amorphous SiO2 with 4.1 OH per nm², reaction C5H13O3Si* + H* → C5H14O3Si at a full inhibitor layer of trimethoxy(propyl)silane (bound by Si(nPr)(OMe)3 + H* → SiC5H13O2* + CH4O; 2.8 per nm²), 1.45 nm² cell by transition-state theory on rev-vdW-DF2//r²SCAN+rVV10 (remark: r2SCAN+rVV10 missed its lab check on layers' densities and losses; a higher saddle may lie on the way; one patch of a glass that a learned potential made; the slab has a lower form; with estimated vibrations) → log10[k₊ (s⁻¹)] for the forward reaction at 250 °C -18.8
TiN(111) with a full monolayer of O at the next-layer N lattice sites and 1/3 ML H bonded to O, reaction C5H13O3Si* + H* → C5H14O3Si at a full inhibitor layer of trimethoxy(propyl)silane (bound by Si(nPr)(OMe)3 + H* → SiC5H13O2* + CH4O; 1.8 per nm²), surface cell area 1.62 nm² by transition-state theory on rev-vdW-DF2//r²SCAN+rVV10 (remark: r2SCAN+rVV10 missed its lab check on layers' densities and losses; with estimated vibrations) → log10[k₊ (s⁻¹)] for the forward reaction at 250 °C -2.6
amorphous HfO2 with 6.7 OH per nm², reaction C4H7O2* + H* → C3H8 + CO2* at a full inhibitor layer of butanoic acid (bound by nPrCOOH + OH* → C4H7O2* + H2O; 5.0 per nm²), 1.19 nm² cell by transition-state theory on rev-vdW-DF2//r²SCAN+rVV10 (remark: r2SCAN+rVV10 missed its lab check on layers' densities and losses; one patch of a glass that a learned potential made; with estimated vibrations) → log10[k₊ (s⁻¹)] for the forward reaction at 250 °C -14.3